compound	space group	system	functional	remark	result
cubic ordered Mg$_{0.125}$Zn$_{0.875}$Se	#216	Ru substitutional on Zn (Ru$_{\mathrm{Zn}}$), ordered alloy, 4-fold Se-coordinated 4b site, mean host bond length 2.47 Å, pure-element chemical potentials	HSE06	a hybrid suits this metal reservoir poorly; not checked against measurements	formation energy with the Fermi level at midgap 2.83 eV; equilibrium charge state for a mid-gap Fermi level 0.00 e; formation energy E$_{f}$ of the defect with charge +2 for a Fermi level at the top of the valence band 1.62 eV; formation energy E$_{f}$ of the defect with charge +1 for a Fermi level at the top of the valence band 2.02 eV; formation energy E$_{f}$ of the defect with charge 0 for a Fermi level at the top of the valence band 2.83 eV; formation energy E$_{f}$ of the defect with charge -1 for a Fermi level at the top of the valence band 4.71 eV
gaseous Si(CH2tBu)(OMe)3	-	name: trimethoxy(neopentyl)silane	binary-encounter-Bethe (BEB) theory on G0W0 levels//ωB97X-D3(BJ)	not checked against measurements	ionization rate constant K$_{iz}$ for Maxwellian electrons at T$_{e}$ = 2 eV 4.9e-16 m³/s; ionization rate constant K$_{iz}$ for Maxwellian electrons at T$_{e}$ = 3 eV 4.8e-15 m³/s; ionization rate constant K$_{iz}$ for Maxwellian electrons at T$_{e}$ = 5 eV 3.6e-14 m³/s; ionization rate constant K$_{iz}$ for Maxwellian electrons at T$_{e}$ = 10 eV 2e-13 m³/s
beta-Ga$_{2}$O$_{3}$	#12	Ag substitutional on Ga (Ag$_{\mathrm{Ga}}$), charge +2, on the Ga site with 6 O at 1.94 to 2.07 Å, atom: Ga with 4 O at 1.83 to 1.89 Å, 3.4 Å from the defect	r²SCAN ΔSCF	such values missed their lab check, which had only other elements	initial-state contribution to the Ga 2p core-level shift relative to the same site in the perfect crystal 0.82 eV
gaseous Ta(SH)4	-	name: tetrakis(sulfanyl)tantalum	binary-encounter-Bethe (BEB) theory on G0W0 levels//ωB97X-D3(BJ)	not checked against measurements	ionization rate constant K$_{iz}$ for Maxwellian electrons at T$_{e}$ = 2 eV 1.1e-15 m³/s; ionization rate constant K$_{iz}$ for Maxwellian electrons at T$_{e}$ = 3 eV 7.6e-15 m³/s; ionization rate constant K$_{iz}$ for Maxwellian electrons at T$_{e}$ = 5 eV 4.3e-14 m³/s; ionization rate constant K$_{iz}$ for Maxwellian electrons at T$_{e}$ = 10 eV 1.9e-13 m³/s
reaction Al(N(CH3)2)(Me-amd)* → Al(Me-amd)* + N(CH3)2* on Al-terminated NiAl(100)	-	Me-amd: N,N'-dimethylacetamidinate	optB88-vdW//rev-vdW-DF2	this method puts whole depositions too far uphill	reaction energy relative to isolated adsorbed species, without coadsorbate interactions -0.26 eV
oxidation of Si(OH)$_{2}$F-CH$_{3}$ (a cluster model of low-k organosilicate glass, OSG) at the Si-C bond by H$_{2}$O$_{2}$ in the presence of F⁻ in water	-	3 additional explicit water molecules, 1 M preassociated etchant, stepwise oxidation	DLPNO-CCSD(T)/CBS//B3LYP-D4 plus ωB97M-V/SMD solvation	this method missed its lab check; the change with temperature is unreliable	base-10 logarithm of the per-bond Eyring rate in s⁻¹ at 80 °C and a pre-associated etchant concentration of 1 mol L⁻¹ -8.8
Zn substituting for Hf near the a-HfO$_{2}$/a-InGaZnO$_{4}$ interface	-	located 1.3 Å from interface 2 within amorphous HfO$_{2}$, 6 O nearest neighbours, E$_{F}$ at VBM(a-InGaZnO$_{4}$), μ referenced to hcp Zn, hcp Hf	HSE06	one site in one model; includes a wider rearrangement of the stack; a hybrid's energy for a metal is a doubtful reference; not checked against measurements	formation energy (q = +2) 5.49 eV; formation energy (q = +1) 7.26 eV; formation energy (q = 0) 8.79 eV
Sn:Hf$_{0.5}$Zr$_{0.5}$O$_{2}$ in the antipolar Pbca phase, 6.25 cation% Sn	-	in-plane cell vectors of the polar phase's (001) plane scaled by +2% biaxial strain, own orientation of lowest energy, one special quasi-random Hf$_{15}$Zr$_{15}$Sn$_{2}$O$_{64}$ cell	r²SCAN+rVV10	-	average Bader charge of Sn 2.58 e; average Bader charge of Hf 2.73 e; average Bader charge of Zr 2.69 e; average Bader charge of O -1.35 e
tetragonal polymorph of HfO$_{2}$ (P42/nmc) with 6.25% of its cation sites taken by Mg and 12.5% by Nb	-	stress-free, Hf$_{26}$Nb$_{4}$Mg$_{2}$O$_{64}$ SQS supercell, one configuration	r2SCAN	the same calculation in r2SCAN+rVV10 missed its lab check; the tetragonal cell is distorted, and is tetragonal only on average; the cell is held, and may deform if free	average clamped static dielectric constant 44.4; ε$_{min}$^S (static, smallest principal value) 18.5; intermediate principal static dielectric constant (strain-clamped) 52.6; greatest principal value of the static relative permittivity tensor at zero strain change 62.1
Nb$_{2}$O$_{5}$ (amorphous)	-	reaction Nb-O + NH3 → Nb-NH2 + H-O of one molecule with one Nb-O bond, in the reactant complex for cleavage of one typical Nb–O bond (length 2 Å, Nb–O–Nb angle 148°, Nb center bound to 6 O, departing O to 2 Nb)	r²SCAN+rVV10	a learned potential made the glass; other bonds change too	r(Nb_attacked–O_leaving) 1.98 Å; distance from the molecule-derived N to the attacked Nb site 4.91 Å; internuclear distance r from the transferred H to the N of the attacking molecule 1.02 Å; distance between the leaving O and the transferred H 5.03 Å
monoclinic HfO$_{2}$(001) bearing 7.6 bridging OH per nm² (hydroxylated)	-	reaction O-H* + Zr(NMe2)4 → O-Zr(NMe2)3* + HNMe2 (first ligand exchange), computational cell spanning 1.06 nm^2	RPBE//r²SCAN+rVV10	not checked against measurements	final-state energy with the by-product desorbed, referenced to the isolated reactants 0.03 eV; energy of the separated products relative to the separated reactants for the best site identified -0.43 eV; relative energy of the adsorbed product state before desorption (separated reactants = 0) 0.52 eV; gaseous product desorption energy -0.49 eV
monoclinic (P21/c) HfO2 with V on 12.5% of the cation sites and N on 6.25% of the anion sites	-	stress-free, one quasi-random Hf28V4O60N4 cell	r2SCAN	-	average clamped static dielectric constant 20.4; ε$_{min}$^S (static, smallest principal value) 17.9; intermediate principal static dielectric constant (strain-clamped) 21.0; greatest principal value of the static relative permittivity tensor at zero strain change 22.3
adsorbate-free 4H-SiC(11$\bar{2}$0) surface	-	surface C atom (bonded to H and 3 Si; 0.1 Å below the adsorbate-free surface's top heavy atom) beside reacted acetic acid (split into C2H3O2 (on C and Si) and H (on C)), 0.93 nm⁻² coverage	r²SCAN+rVV10	other products may be lower	C-H bond distance 1.09 Å; C-Si bond length (min) 1.80 Å; largest bond length d(C–Si) 1.89 Å
iPrOH adsorbed on GaN(0001), with NH2 on three in four of the top Ga atoms and NH3 on the rest	-	molecular adsorption, coverage 0.95 nm⁻²	HSE06-D3//r²SCAN+rVV10	not checked against measurements; the slab has an unscreened polarization field	adsorbate binding energy E$_{b}$ (more negative = stronger binding) -0.50 eV
a-InGaZnO (In:Ga:Zn = 1:4:1)	-	O atom (bonded to 2 In and 1 Ga; 3.54 Å from the defect) at an O vacancy holding one H (charge -1; as H on metal; the missing O was bonded to 1 In, 1 Ga and 1 Zn; nearest metals Ga at 1.5 Å, In at 1.8 Å, Zn at 2.3 Å, In at 3.4 Å and Ga at 3.6 Å)	LAK on r²SCAN geometries	such values missed their lab check; a learned potential made the glass; metals trap two of the electrons, and in HSE06 such forms are almost never as stable as charge +1	¹⁷O quadrupole coupling constant (C_Q) 5.68 MHz
Y/W-codoped Hf$_{0.5}$Zr$_{0.5}$O$_{2}$ in the antipolar Pbca phase, 6.25 cation% Y and 3.12 cation% W	-	stress-free, Zr$_{15}$Hf$_{14}$Y$_{2}$WO$_{64}$ SQS supercell, one configuration	r²SCAN+rVV10	-	average Bader charge of Y 2.25 e; average Bader charge of Hf 2.73 e; average Bader charge of Zr 2.69 e; average Bader charge of W 3.14 e; average Bader charge of O -1.35 e